LaLuCu2Ni2 intermetallic [P-3m1], same cell size and shape as LaScCu2Ni2 | HSE06 | average DOS within approximately ±0.2 eV of the Fermi level: 0.366 states/eV per atom
iridium fluoride IrF4 [Fdd2], (100)-plane biaxial strain: -1% | PBEsol | net magnetization: 0.20 μ_B/atom
CsGeBiI6 [P312] | HSE06 | calculated lowest direct bandgap: 3.187 eV | G_Hill: 3.32 GPa | E_Hill: 8.83 GPa | elastic stiffness constant C11: 17.03 GPa | elastic stiffness constant C12: 8.66 GPa | elastic stiffness constant C13: 6.39 GPa
Mo6Al7 [R-3m] | PBEsol | mean atomic volume: 14.6 Å^3/atom
Fe2AlS2 [I4/mmm] | PET-OMat-S (machine-learned potential) | mean atomic volume: 16.1 Å^3/atom
GaIn7Sb5As3 [P3m1], at 4 GPa | PBEsol | mean atomic volume: 29.3 Å^3/atom
C10H8Cl2CuI2N2 [P-1] | r2SCAN+D3(BJ) | mh* (harmonic average over directions): 1.938 m_e | maximum site-projected spin moment: 0.595 μ_B
Ni7Pt2 intermetallic [P-62m] | PBEsol | lowest zone-centre optic mode frequency (negative when imaginary): 46.45 1/cm
15R-ZnS [R3m] | HISS | calculated bandgap energy: 3.95 eV; vs experiment: ZnS (phase not stated): band gap = 3.54 eV (bulk)
TaNi4 intermetallic [I4/m] | PBEsol | mean atomic volume: 11.6 Å^3/atom
tungsten indium oxide WInO4 [Cmmm], uniaxial strain ε = +1% along [010] | AM05 | calculated bandgap energy: 0.00 eV
Ga3In4P6Sb [R3m] | SevenNet-l3i5 (machine-learned potential) | elastic stiffness constant C44: 32.16 GPa | νH: 0.258 | estimated Vickers hardness (empirical correlation): 5.233 GPa | aggregate compressional wave velocity VP: 4.814 km s⁻¹ | transverse sound velocity vt of the polycrystalline aggregate: 2.748 km s⁻¹ | elastic Debye temperature θD: 310.0 K